{"compound": "Li2RhIn", "space_group": "F-43m", "method": "r2SCAN", "absorption cross section per particle volume (C_abs/V) for a small sphere immersed in water, 400 to 700 nm [μm²/μm³]": 28, "absorption cross section per particle volume (C_abs/V) for a small sphere immersed in water, 700 to 1350 nm [μm²/μm³]": 4.7}